compound  space group  case  functional  remark  diffusion activation energy Q of Ti along [100] for net transport, not tracer diffusion, at 300 °C [eV]  log10 of the mass-transport (non-tracer) diffusion coefficient of Ti along the a axis in cm²/s at 100 °C  log10 of the mass-transport (non-tracer) diffusion coefficient of Ti along the a axis in cm²/s at 300 °C  log10 of the mass-transport (non-tracer) diffusion coefficient of Ti along the a axis in cm²/s at 400 °C
titanium disilicide (TiSi2)  Fddd  0.2 at.% excess Ti, with a the shortest axis and c the longest  PBEsol + transition-state theory with r2SCAN vibrations  the same calculation in r2SCAN missed its lab check on diffusion in compounds; leaves out a mechanism that could be faster; a lower path may exist  3.41  -48.2  -32.2  -27.8